Computed values

r2SCAN gives a (101) slab of tetragonal lithium gallium oxide (I41/amd, No. 141) a surface energy σ of 0.92 J m⁻².
r2SCAN+rVV10 predicts that tetragonal BaSnSb2 (I4/mcm, No. 140) (elements: metals) has a ΔE for the lowest-energy site swap of two unlike atoms of 1.09 eV.
r2SCAN gives orthorhombic CsZr4Ga2Sb2 (Cmmm, No. 65) a bulk modulus K of 63 GPa.
r2SCAN gives orthorhombic RaPdSi (Pnma, No. 62) a cell volume per atom of 28.6 A^3/atom.